Calculated properties

* Zr4O (R-3), neutral Zr vacancy (14-fold site), 30-atom cell, Zr-rich: PET-OMat-S (machine-learned potential) formation enthalpy 2.32 eV
* Sr₂MgGa₃Al₄ (C222), substitutional Li impurity at the Ga site (5-fold site), 1 in 9: PBEsol substitution energy 0.76 eV
* NiSe, (0001) film, about 8 Å thick, with Te for the outermost Se: TM N(E) within ~0.2 eV of EF 0.796 states/eV per atom
* Sn₃Se₄, substitutional Bi impurity at the Sn site (site 1 of 2) in a sheet, 1 in 12: SCAN+rVV10 (remark: doubtful: the cells may differ in a second way, such as a distortion that only some of them made, so their differences needn't come from the stated change) N(E) within ~0.4 eV of EF 0.404 states/eV per atom
* NiPdGe2 (Pmn21): LDA N(E) within ~0.4 eV of EF 0.321 states/eV per atom
* Ag₂TcBr₆ (R3̄): HSE03 computed band gap 0.00 eV
* Rb₄HCl₂Br (P2/m), neutral Rb vacancy (next to 2 Br, 3 Cl and 1 H), 32-atom cell: r2SCAN (remark: doubtful) maximum local spin moment 0.381 μ_B
* (001) tetragonal lithium lutetium fluoride surface, 10.5 Å film: PBEsol VBM depth below vacuum 8.63 eV
* Rh₃Ni₄ (I4/mmm): PBEsol mean atomic volume 11.9 A^3/atom
* Ti6VSb2 (P-62m), neutral Sb vacancy, 27-atom cell: mBEEF N(E) within ~0.4 eV of EF 1.093 states/eV per atom
* RbK4F5, (110) film, about 11 Å thick ({321} on the underlying cubic axes): LDA CBM depth below vacuum 1.30 eV
* Ta4Co3 (P6/mmm): HSE06 N(E) within ~0.4 eV of EF 0.617 states/eV per atom